{"formula": "L10 platinum manganese", "case": "(112)-oriented surface", "xc": "r²SCAN", "work function φ [eV]": 4.41}
{"formula": "tetragonal thorium sesquiselenide", "sg": "#115", "case": "(001)-oriented surface", "xc": "r²SCAN", "work function φ [eV]": 3.48}
{"formula": "rhombohedral hafnium oxide (Hf3O)", "sg": "#167", "case": "(0001)-oriented surface", "xc": "GGA-PBEsol", "work function φ [eV]": 4.28}
{"formula": "monoclinic Co6Al19 intermetallic", "sg": "#12", "case": "(010)-oriented surface, no spin", "xc": "r²SCAN", "work function φ [eV]": 4.37}